Simulation summary

SrRu2GeAs [I4mm, No. 107] by DFT (r2SCAN) => lowest optical-branch frequency at the BZ center (negative for an imaginary mode) 116.9 cm-1
Sc2ZrN3 [Immm, No. 71], ε_[010] = -1.5%, uniaxial by hybrid DFT (HSE06) => lowest optical-branch frequency at the BZ center (negative for an imaginary mode) 219.1 cm-1
ordered Zr0.25Ti0.75N [Pmmm, No. 47] by GFN1-xTB (tight binding) => mean atomic volume 9.4 Å^3/atom
MgZrIrCo [F-43m, No. 216] by WC => lowest optical-branch frequency at the BZ center (negative for an imaginary mode) 166.9 cm-1
Mn3FeAl4 [P4/mmm, No. 123] by SevenNet-0 (machine-learned potential) => mean atomic volume 12.4 Å^3/atom
CsKLi4LaAcAs4 [Cm, No. 8] by hybrid DFT (HSE06) => calculated bandgap 1.60 eV
ScTiCu4SiAl [P4/mmm, No. 123] by DFT (PBEsol) (remark: without LO-TO splitting) => highest-frequency Γ mode without LO–TO splitting 326 cm-1
Nb4CN [P-3m1, No. 164] by DFT (PBEsol) => formation enthalpy -0.76 eV per atom